Calculated properties

| Formula | System | Method | Remark | log10 of the net turnover frequency in s⁻¹ at 150 °C, neglecting competing reactions | log10 of the net turnover frequency in s⁻¹ at 250 °C, neglecting competing reactions | log10 of the net turnover frequency in s⁻¹ at 350 °C, neglecting competing reactions |
|---|---|---|---|---|---|---|
| clean tungsten (110) surface | reaction Hf(NMe2)4 → C8H23HfN4* + H* (by C-H scission; Hf(NMe2)4 = tetrakis(dimethylamido)hafnium) at a full inhibitor layer of (dimethylamino)dimethyl(octyl)silane (bound by SiMe2(nOct)(NMe2) → SiC11H26N* + CH3*; 1.3 per nm²), supercell area 1.48 nm², p_gas = 10 Pa | transition-state theory on r2SCAN+rVV10 | not checked against measurements; assumes that the H is carried off; with estimated vibrations | -8.3 | -8.0 | -7.8 |